Simulation summary

| Compound | Symmetry | Theory | Phonon free energy F_ph(50 K) [meV atom⁻¹] | Phonon free energy F_ph(100 K) [meV atom⁻¹] | Phonon free energy F_ph(200 K) [meV atom⁻¹] | Phonon free energy F_ph(298 K) [meV atom⁻¹] | Phonon free energy F_ph(600 K) [meV atom⁻¹] | Phonon free energy F_ph(1000 K) [meV atom⁻¹] |
|---|---|---|---|---|---|---|---|---|
| Rb6MgS4 | P6_3mc | r2SCAN+rVV10 | 23 | 16 | -11 | -49 | -210 | -484 |
| Ga2MoO6 | P4_2/mnm | r²SCAN | 71 | 69 | 62 | 47 | -34 | -195 |
| Heusler Ru2MnGe | - | r²SCAN | 36 | 34 | 19 | -6 | -125 | -342 |
| Sr3EuCl8 | I4/mmm | r2SCAN+rVV10 | 25 | 20 | -3 | -37 | -185 | -441 |